When the band of the bend of CH bonded to two C and Ru (mixed with the C-C stretch of CH bonded to two C and Ru; the 3rd highest in wavenumber of 5 such; 2 modes per cell) at the reacting site before the step O-Ru(C5H5)* + H2O + H2O → O-Ru(OH)* + CpH + H2O (earlier: RuCp2 binds at O-H and loses Cp as CpH) on hydroxylated (101) face of α-cristobalite SiO2 with 4.9 OH nm⁻² present as single silanols (slab model with a cell area of 1.6 nm²) is calculated with DFT (PBEsol) (remark: not checked against measurements), the infrared band strength per cell for out-of-plane polarisation is 2.5 km/mol.
When the AlH(CH3)2F* + RuF4* → Ru(CH3)F4* + AlH(CH3)F* step on the (110) surface of RuAl with mixed Al/Ru termination is calculated with harmonic transition-state theory on r2SCAN+rVV10//rev-vdW-DF2 (remark: the same calculation in rev-vdW-DF2 missed its lab check on barriers; the energy of spin polarization is rev-vdW-DF2's; only an estimate, as no saddle converged; the slab's lower magnetic state isn't used), the common logarithm of the rate constant of the forward reaction in s⁻¹ per site, at 200 °C and unit coverages is 0.9, the common logarithm of the rate constant of the forward reaction in s⁻¹ per site, at 300 °C and unit coverages is 3.0 and the common logarithm of the rate constant of the forward reaction in s⁻¹ per site, at 400 °C and unit coverages is 4.4.
When the reaction Hf(MeCp)2N* → Hf(MeCp)2* + N* on Hf/N-terminated HfN(100) is calculated with harmonic transition-state theory on rev-vdW-DF2 (remark: this method missed its lab check on barriers; an adsorbate's ring lies on the surface, and has nearly left its metal; the barrier may be far too high, as the path may not begin at the reactant's lowest pose), the log10 of the forward rate coefficient in s⁻¹ at 200 °C is -17.2, the log10 of the forward rate coefficient in s⁻¹ at 300 °C is -12.0 and the log10 of the forward rate coefficient in s⁻¹ at 400 °C is -8.5.
We ran r2SCAN+rVV10 on the band of the Hf-Cl stretch of Cl bonded to Hf (the higher in wavenumber of 2 such; one mode per cell) at the reacting site after the step N-H* + HfCl4 → N-HfCl3* + HCl on aminated monoclinic HfO2(001), with 3.8 bridging NH2 and 3.8 bridging OH per nm² (1.1 nm² cell) (remark: such values missed their lab check in r2SCAN+rVV10; the product may have lower forms) and found that its harmonic wavenumber is 362 cm^-1 and its harmonic wavenumber with deuterium substituted for hydrogen is 362 cm^-1.
We ran HSE06 on r2SCAN geometries on an O atom (bonded to 4 In; 3.75 Å from the defect) at interstitial H (charge +1; as a hydroxyl; nearest metals In at 2.4 Å, In at 2.6 Å, Ga at 2.8 Å, In at 2.8 Å and In at 3.0 Å) in In-Ga-O in the amorphous phase (In:Ga at. ratio 3:1) (remark: such values missed their lab check; a learned potential made the glass; includes a lasting rearrangement of the glass) and found that its ¹⁷O quadrupolar coupling constant C_Q is -1.48 MHz.
When the gas-phase conversion of SiH(CH3)2(OH) to SiH(CH3)(OH)2 via protonolysis by H2O with release of CH4 is calculated with PW6B95-D3(BJ)//ωB97X-D3(BJ) (remark: the same calculation in ωB97M-V missed its lab check on activation energies), the singlet TS enthalpy relative to isolated reactants (T = 298 K) is 161.2 kJ/mol.
When an In atom (bonded to 5 O at 2.09 to 2.17 Å and 1 F at 2.21 Å; bonded to the added F; 4.4 Å into the amorphous InGaZnO4 from the interface) at an O vacancy with added H and F (charge +2; 2.9 Å into the amorphous InGaZnO4 from the interface) in a stack of a-SiO2 on a-InGaZnO4 is calculated with PBEsol ΔSCF on HSE06 geometries (remark: atoms' shifts narrowly missed their lab check; one small model of the interface; includes a wider rearrangement of the stack), the In 3d core-level shift relative to the same atom in the defect-free structure is 0.48 eV, the In 3d ΔBE, initial-state part (with defect minus without, same atom) is 0.48 eV and the screening part of the defect-induced In 3d core-level shift (same atom, with vs. without the defect) is 0.00 eV.
When the P–Hf complex (PGe–HfGe) in α-quartz GeO2 (charge 0, spin 1/2, about C1 symmetry, nucleus: Ge with 4 O at 1.73 to 1.75 Å, 3.2 Å from the atom with the most spin) is calculated with HSE06 hybrid DFT (remark: this charge is never the stable one; the isotropic part lacks core polarization), the ⁷³Ge isotropic HF parameter a is -32.2 MHz and the ⁷³Ge dipolar hyperfine constant T (A∥ = a_iso + 2T) is -1.13 MHz.
When an O atom (bonded to 1 In and 2 Ga at 1.84 to 2.10 Å) in amorphous indium gallium zinc oxide with an atomic ratio of In:Ga:Zn = 3:1:1 (quenched structure 5, no defects) is calculated with r2SCAN meta-GGA (remark: such values missed their lab check; a learned potential made the glass), the ¹⁷O quadrupolar coupling constant C_Q is 5.61 MHz and the quadrupolar asymmetry is 0.38.
When gaseous iPrCp (name: isopropylcyclopentadienyl radical) is calculated with G0W0@ωB97X-D3(BJ)//ωB97X-D3(BJ) (remark: not checked against measurements), the binding energy of occupied level 7 counted down from the HOMO, degenerate levels counted once is 12.5 eV, the binding energy of occupied level 8 counted down from the HOMO, degenerate levels counted once is 12.9 eV, the binding energy of occupied level 9 counted down from the HOMO, degenerate levels counted once is 13.1 eV, the binding energy of occupied level 10 counted down from the HOMO, degenerate levels counted once is 13.2 eV, the binding energy of occupied level 11 counted down from the HOMO, degenerate levels counted once is 13.8 eV and the binding energy of occupied level 12 counted down from the HOMO, degenerate levels counted once is 14.5 eV.
We ran PBE0-D3(BJ) on r2SCAN+rVV10 geometries on the reaction Na-O + NH3 → Na-NH2 + H-O of one molecule with one Na-O bond in amorphous phase of Na2Si2O5 (for the bond with the lowest-lying transition state identified) (remark: barely checked against measurements; a learned potential made the glass; probably about 0.2 eV too low, to judge by coupled cluster on molecules; the search is unsure in glasses with a metal) and found that its activation barrier ΔE‡ referenced to the molecule's most stable precursor state at the bond is 1.03 eV.
When a Zn atom (neighbours O at 1.95, 1.97 and 1.98 Å; H at 1.68 Å; nearest metal Zn at 2.96 Å; 1.68 Å from the defect) at an O vacancy holding one H (charge 0; as H on metal; the missing O was bonded to 4 Zn; nearest metals Zn at 2.0 Å, Zn at 2.0 Å, Zn at 2.1 Å, Zn at 2.3 Å and Zn at 3.5 Å) in Ga-Zn-O in the amorphous phase (Ga:Zn at. ratio 1:5) is calculated with LAK on r2SCAN geometries (remark: a learned potential made the glass; it may ionize in a larger cell; this form is never the stable one in HSE06), the s-channel spin population in the atom's projector augmented-wave sphere is 0.007 electrons, the p spin population ρ_p inside the atom's PAW sphere is 0.008 electrons and the d spin density integrated over the atom's PAW sphere is 0.003 electrons.
When Au on C's site in C [Fd-3m] (net spin 2 μB at charge +1 and 3 μB at charge 0) is calculated with r2SCAN meta-GGA (remark: the spin is unsure; the carrier changes its orbital on the way; such barriers missed their lab check, and real ones can be far lower), the non-radiative hole-capture barrier by Marcus theory, starting from charge state 0 is 2.21 eV.
When an ordered monolayer of the carboxylic acid C19H38O2 (R-COOH → RCOO* + H*, R = octadecyl, H* on a surface anion) on clean hexagonal La2O3(0001) (3.74 molecules/nm², 2 per cell) is calculated with r2SCAN+rVV10 on rev-vdW-DF2 geometries (remark: this kind of calculation missed its lab check; such changes were mostly too negative; includes a rearrangement of the surface), the ΔΦ (vacuum level shift, no band bending) is -0.94 eV.
When an O atom (bonded to 2 In and 2 Zn at 1.96 to 2.23 Å) in In-Zn-O in the amorphous phase (In:Zn at. ratio 2:1) (quenched structure 4, no defects) is calculated with r2SCAN meta-GGA (remark: such values missed their lab check; a learned potential made the glass), the ¹⁷O quadrupolar coupling constant C_Q is 1.93 MHz and the quadrupolar asymmetry is 0.62.
When the reaction MoO2(acac)2* → MoO2(acac)* + acac* on Mo(110) precovered with 9.1 NH per nm² (1.75 nm² cell, acac: acetylacetonate) is calculated with harmonic transition-state theory on r2SCAN+rVV10//rev-vdW-DF2 (remark: the same calculation in rev-vdW-DF2 missed its lab check on clean surfaces' barriers; the layer rearranges into a higher form than its reference, and a lower one may exist; the layer has a lower arrangement that the search missed; the barrier may be too high, as the path starts above the reactants' lowest state; only an estimate, as no saddle converged; may be too fast, as any rise to the separated fragments isn't counted), the log10 of the forward rate coefficient in s⁻¹ at 200 °C is -12.4, the log10 of the forward rate coefficient in s⁻¹ at 300 °C is -7.7 and the log10 of the forward rate coefficient in s⁻¹ at 400 °C is -4.4.
We ran PBEsol on HSE06 geometries on the Mg–Mg complex (MgTi–MgTi) in rutile TiO2 (charge -1, spin 1/2, about C1 symmetry, nucleus: Ti with 6 O at 1.73 to 2.14 Å, 3.98 Å from the atom with the most spin) (remark: this charge is never the stable one) and found that its A_iso(⁴⁷Ti) is -1.27 MHz, its ⁴⁷Ti anisotropic hyperfine coupling b (A∥ = a + 2b) is -0.38 MHz, its C_Q(⁴⁷Ti) is -33.2 MHz and its spin-up minus spin-down electron count in the atom's Voronoi cell is 0.001 electrons.
We ran harmonic transition-state theory on rev-vdW-DF2 on the reaction WOF4* → WOF3* + F* on Si-terminated tetragonal WSi2(112) precovered with 4.8 CH3 per nm² (periodic surface cell of 1.24 square nanometres) (remark: this method missed its lab check on clean surfaces' barriers; the layer rearranges into a higher form than its reference, and a lower one may exist; may be too fast, as any rise to the separated fragments isn't counted) and found that its log10 of the forward rate coefficient in s⁻¹ at 200 °C is -1.6, its log10 of the forward rate coefficient in s⁻¹ at 300 °C is 0.8, its log10 of the forward rate coefficient in s⁻¹ at 400 °C is 2.4 and its log10 γ (reaction probability per gas-phase collision with the surface, no blocking by the layer, 300 °C) is -12.3.
We ran harmonic transition-state theory on r2SCAN+rVV10//rev-vdW-DF2 on the surface reaction SiBr2Cl_ads → SiBr2_ads + Cl_ads on tetragonal MoSi2(110) terminated by both Mo and Si atoms (remark: the same calculation in rev-vdW-DF2 missed its lab check on barriers; the saddle has no imaginary mode on a rigid slab) and found that its log10 of the forward rate coefficient in s⁻¹ at 200 °C is 8.9, its log10 of the forward rate coefficient in s⁻¹ at 300 °C is 9.5, its log10 of the forward rate coefficient in s⁻¹ at 400 °C is 10.0 and its log10 of the reverse rate constant in s⁻¹ at 300 °C, per site at unit coverages is 7.4.
We ran HSE06 hybrid DFT on the vacancy–Al complex (VO–AlY) in cubic Y2O3 [Ia-3] (charge +1, spin 1/2, on the Y site with 6 O at a mean 2.28 Å, about C1 symmetry, nucleus: Y with 5 O at 2.21 to 2.37 Å, with the most spin) (remark: hardly checked against measurements for such a metal; the orbital term is left out, and may be large; the isotropic part lacks core polarization) and found that its ⁸⁹Y hyperfine A-tensor eigenvalue of smallest magnitude is -77.9 MHz, its intermediate-magnitude principal value of the ⁸⁹Y hyperfine tensor is -79.5 MHz and its largest-magnitude principal value of the ⁸⁹Y hyperfine tensor is -96.6 MHz.
We ran HSE06 ΔSCF on r2SCAN geometries on the S–C complex (SAs–CAs) in zinc-blende GaAs [F-43m] (charge 0, atom: C with 4 Ga at 2.02 to 2.06 Å, part of the defect) (remark: such values missed their lab check; one k-point can split like atoms by about 0.3 eV) and found that its C 1s core-level shift with respect to C_As in the -1 charge state is 0.31 eV.
We ran DD-PBE0 on HSE06 geometries on the Cr–Zn complex (Cr_{i}–Zn_{Si}) in Si-I (charge +1, spin 3/2, about C3v symmetry, nucleus: Zn with 4 Si at 2.28 to 2.55 Å and 1 Cr at 2.45 Å, part of the defect, 2.45 Å from the atom with the most spin) (remark: may be spin-contaminated; rough, as it's sensitive to the k-mesh; the isotropic part lacks core polarization) and found that its a_iso(⁶⁷Zn) is 2.32 MHz and its axial hyperfine parameter b(⁶⁷Zn) (where A∥ = a + 2b) is 1.67 MHz.
We ran r2SCAN+rVV10 on r2SCAN geometries on decohesion at a (111) layer of interstitial fluorine atoms in cubic Ir [Fm-3m] (3.91 F atoms/nm² (1 per 4 primitive surface cells), charge-neutral supercell, cleaved between atomic layers 2.22 Å apart) (remark: not checked against measurements; r2SCAN probably overstates the clean faces' magnetism) and found that its change in the work of rigid separation from the pure host value, per fluorine atom is -5.06 eV, its maximum traction under rigid separation (estimated at the r2SCAN peak-traction opening) is 18.0 GPa and its relative change in peak traction compared with the pure crystal, estimated at the r2SCAN peak opening is -60.0 %.
When Zn-substituted InAlP2 (P-4m2, 3.12% of In atoms replaced, dopant density 3.4×10²⁰ cm⁻³) (non-SOC calculation, ordered alloy host at its undoped r2SCAN lattice constants, periodic neutral impurity array) is calculated with TASK on r2SCAN geometries (remark: the same calculation in HSE06 missed its lab check), the hole optical mass is 0.594 m_0 and the unscreened Drude plasma energy is 0.888 eV.
When an O atom (bonded to 3 Ga; 3.39 Å from the defect) at an O vacancy (charge 0; the missing O was bonded to 1 In, 1 Ga and 1 Zn; nearest metals In at 1.8 Å, Ga at 2.0 Å, Zn at 2.2 Å, In at 3.3 Å and In at 3.5 Å) in amorphous indium gallium zinc oxide with an atomic ratio of In:Ga:Zn = 2:3:1 is calculated with r2SCAN meta-GGA (remark: not checked against measurements; a learned potential made the glass; includes a lasting rearrangement of the glass; with the core hole its sign may differ), the initial-state ΔBE(O 1s) vs. the O mean in the defect-free film is 0.41 eV and the initial-state O 1s core-level binding energy shift relative to the same atom in the defect-free structure is -0.12 eV.
We ran HSE06 hybrid DFT on a Rh interstitial defect (Rh_{i}) in beta-Si3N4 (charge +2, spin 1/2, about Ci symmetry, nucleus: N with 3 Si at 1.78 to 1.80 Å and 1 Rh at 2.29 Å, 2.29 Å from the atom with the most spin, mean of 2 alike, the lower in isotropic coupling's size of 2 such) (remark: the sign means little, as η is near 1) and found that its quadrupolar coupling constant C_Q for nitrogen-14 is -0.68 MHz and its η_EFG is 0.90.
When the Li–Fe complex (LiGa–FeGa) in β-Ga2O3 (charge 0, spin 5/2, on the Ga site with 4 O at a mean 1.84 Å and the Ga site with 6 O at a mean 2.00 Å, about C1 symmetry, nucleus: Ga with 6 O at 1.93 to 2.07 Å, 4.68 Å from the atom with the most spin) is calculated with PBEsol on HSE06 geometries (remark: not a gapped ground state in this method), the ⁶⁹Ga quadrupole coupling constant is 10.4 MHz and the spin-up minus spin-down electron count in the atom's Voronoi cell is -0.006 electrons.
We ran PBE0-D3(BJ)//ωB97X-D3(BJ) on the gas-phase protolysis of the Rh–Cp bond in Rh(CH2CHCHCH2)Cp by CH3SH, giving Rh(CH2CHCHCH2)(CH3S) + CpH (remark: the same calculation in ωB97M-V missed its lab check on activation energies; the saddle lies below the separated products; part of the path wasn't followed, so the barrier may be higher) and found that its singlet TS enthalpy relative to isolated reactants (T = 298 K) is 73.3 kJ/mol.
When a free-standing (100) film of 6 cation layers cut from polar orthorhombic (Pca21) Hf0.5Zr0.5O2 (polar axis c, Hf and Zr in alternate planes, 1×2 cell, bare, doped with 2 Sm for Hf and 1 O vacancy per 51 Å² cell, dopants in the outermost cation layer at the face with the lower vacuum level before doping) is calculated with one-shot HSE06 on r2SCAN+rVV10 orbitals and geometries (remark: not checked against measurements; the doped film is only metastable), the Sm incorporation energy from bixbyite Sm2O3 with monoclinic HfO2 formed is 0.052 eV per Sm.
When Sb at the Ga position (SbGa) in CuAu-type In0.5Ga0.5As (atomically ordered alloy, global-minimum geometry for each charge state q) is calculated with r2SCAN meta-GGA (remark: not checked against measurements), the defect relaxation volume in charge state +2 at E_F = E_VBM is 19.4 Å^3, the relaxation volume at charge +2, Fermi level at the bottom of the conduction band is 50.2 Å^3, the ∂E^f/∂ε_biax, (001) plane, tensile ε > 0, q = +2, E_F = VBM is -145 meV/% and the slope of defect formation energy vs. tensile strain, uniaxial stress loading along tetragonal [100], charge +2, Fermi level at VBM is -71 meV/%.
We ran HSE06 hybrid DFT on Rh at the Al position (RhAl) in α-Al2O3 [R-3c] (charge -1, spin 1/2, about C1 symmetry, nucleus: O with 3 Al at 1.77 to 1.89 Å and 1 Rh at 2.16 Å, 2.16 Å from the atom with the most spin) and found that its smallest-magnitude principal value of the ¹⁷O hyperfine tensor is -62.6 MHz, its ¹⁷O principal hyperfine coupling constant (middle by magnitude) is -62.8 MHz, its principal component of A(¹⁷O) with the largest absolute value is -105 MHz and its core-polarization contribution to the ¹⁷O isotropic hyperfine coupling constant is 10.2 MHz.
We ran LAK on r2SCAN geometries on germanium-doped InSb (F-43m) with a dopant concentration of 4.5×10²⁰ atoms/cm³ (3.12% of the antimony replaced) (non-SOC calculation, ordered array of charge-neutral dopants, undoped r2SCAN+rVV10 cell parameters) (remark: the same calculation in HSE06 missed its lab check) and found that its theoretical carrier-induced bandgap shift at matched hole density (undoped host, uniform neutralising background) is -0.002 eV, its absorption-edge blueshift for the pristine host with as many holes and a uniform compensating background is 0.397 eV, its hole effective mass from the plasma frequency (undoped host in jellium, same p) is 0.381 m_0 and its unscreened plasma energy of the pristine host with as many holes and a uniform compensating background charge is 1.28 eV.